Q: What does LDA on r²SCAN+rVV10 geometries give for B substituting for Al at the 180° domain wall on (10-10) in wurtzite AlN (zigzag IDB*, defect charge 0 e, 1 defect/185 Å² of domain wall, wall constrained to stay flat while moving) (remark: not checked against measurements)?
A: The barrier for the wall to step through the defect (easier direction) is 5.492 eV, the barrier for the wall to step through the defect (harder direction) is 5.539 eV, the highest overall climb for the wall to pass the defect (easier direction) is 5.936 eV, the highest overall climb for the wall to pass the defect (harder direction) is 5.936 eV and the barrier for the same area of wall without the defect is 5.791 eV.